Computed values

r2SCAN with HSE06 band edges run on pentaniobium trisilicide contact to silicon(001), with interfacial In (remark: this method failed its lab check) finished: electron injection barrier = 0.52 eV, hole injection barrier = 0.59 eV
r2SCAN+rVV10 run on bismuth(0001)/In6WO12(0001) junction (remark: this method failed a lab check: work of separation) finished: interfacial work of separation = 0.41 J/m^2
r2SCAN+rVV10 with HSE06 band edges run on P42/ncm AuI(001) on P-421m BaSe3(100) finished: valence-band offset (film minus the substrate) = 0.46 eV, conduction-band offset (film minus the substrate) = 0.71 eV
r2SCAN+rVV10 with HSE06 band edges run on gold(001) on a tetragonal zirconia-structured zirconia(001) substrate finished: electron injection barrier = 1.48 eV; vs measured: Au on ZrO2: Schottky barrier for electrons 3.5 eV (ALD film on (100) Si, internal photoemission)
r2SCAN+rVV10 with HSE06 band edges run on R-3 ZnTiO3(0001) on Pnma SrCaSi(100) finished: valence-band offset (film minus the substrate) = -3.44 eV, conduction-band offset (film minus the substrate) = 0.48 eV
r2SCAN+rVV10 run on Cr(110) on LaInO3(100) (orthorhombic perovskite structure) finished: film–substrate separation = 1.21 Å
r2SCAN+rVV10 with HSE06 band edges run on LaRh(001)/aluminum nitride (10-10) contact (remark: this method failed a lab check: a barrier's change between two metals on one substrate) finished: electron injection barrier = 2.88 eV, hole injection barrier = 2.76 eV
DFT-r2SCAN run on crystalline Ta3MoN4 gate on a-HfO2, with 7 interfacial O atoms per nm² (remark: a learned potential made the glass) finished: work function Φ of the detached electrode = 6.821 eV
r2SCAN+rVV10 run on MgAu(100)/antimony telluride (0001) junction finished: shortest distance across the interface = 2.77 Å, interface dipole barrier = -0.79 eV
r2SCAN+rVV10 run on aluminum arsenide (100)/neodymium metaborate (10-1) junction finished: interfacial work of separation = 0.72 J/m^2, shortest distance across the interface = 1.86 Å, interface dipole barrier = 1.82 eV
r2SCAN+rVV10 with HSE06 band edges run on triclinic HZO(001) [baddeleyite (001)] with a lithium triborate (100) overlayer finished: valence-band offset (film minus the substrate) = -0.32 eV, conduction-band offset (film minus the substrate) = 2.73 eV
r2SCAN+rVV10 run on cobalt(0001) on a β-silicon nitride-structured silicon nitride (0001) substrate (remark: this method failed its lab check) finished: interfacial work of separation = 2.44 J/m^2, W_adh (upper limit 2 × metal surface energy) = 2.44 J/m^2, wetting angle θ = 92 degrees
r2SCAN with HSE06 band edges run on TiRh3 contact to O-terminated diamond(001) (remark: this method failed its lab check) finished: electron injection barrier = 3.07 eV, hole injection barrier = 2.22 eV
r2SCAN+rVV10 with HSE06 band edges run on potassium telluride (111) with an In6WO12(0001) overlayer finished: valence-band offset (film minus the substrate) = -2.20 eV, conduction-band offset (film minus the substrate) = -1.26 eV
DFT-r2SCAN run on barium monogermanide contact to c-BN(001) finished: interface energy E_int = 4.19 J/m^2
r2SCAN+rVV10 run on tin monoxide (001)/LaAsTe(100) junction finished: interfacial work of separation = 0.43 J/m^2, shortest distance across the interface = 3.45 Å, interface dipole barrier = 1.28 eV
HSE06 + spin-orbit coupling run on In0.8125Al0.1875As/GaAs0.25Sb0.75 on InP(001) finished: conduction-band offset (second layer minus the first layer) = 0.537 eV, valence-band offset (first layer minus the second layer) = -0.654 eV, calculated band gap Eg of the first layer = 0.751 eV, calculated band gap Eg of the second layer = 0.634 eV
dielectric-dependent PBE0 run on amorphous Ti0.6Al0.4O1.8 on Si (remark: a learned potential made the glass; this method failed its lab check) finished: calculated insulator band gap = 5.346 eV
DFT-r2SCAN run on NbPtSi contact to silicon(001) finished: interface energy E_int = 0.65 J/m^2
r2SCAN+rVV10 with HSE06 band edges run on 1T'-MoTe2(001)/indium disilicate (010) contact (remark: this method failed a lab check: a barrier's change between two metals on one substrate) finished: electron injection barrier = 2.49 eV, hole injection barrier = 2.29 eV
DFT-HSE06 run on Al in place of Ge or Si at the interface of PtSi(110) on Si0.5Ge0.5(111), 1.25×10¹⁴ per cm² (remark: the Fermi level reaches a band edge; an idealized interface; the same calculation in r2SCAN failed its lab check) finished: electron Schottky barrier height shift, doped minus undoped = -0.02 eV
r2SCAN+rVV10 run on TiAlN2(001) [rock salt (100)]/BaAg5(10-10) junction finished: interfacial work of separation = 1.48 J/m^2, shortest distance across the interface = 2.48 Å, contact potential difference (CPD) = -2.43 eV
r2SCAN+rVV10 with HSE06 band edges run on BaCu2S2(100) with a Cu2SiSe3(010) overlayer finished: valence-band offset (film minus the substrate) = -0.28 eV, conduction-band offset (film minus the substrate) = -0.90 eV
r2SCAN+rVV10 with HSE06 band edges run on bismuth dioxide (100) with a trigonal germanium dioxide (10-10) overlayer finished: valence-band offset (film minus the substrate) = -1.97 eV, conduction-band offset (film minus the substrate) = 1.15 eV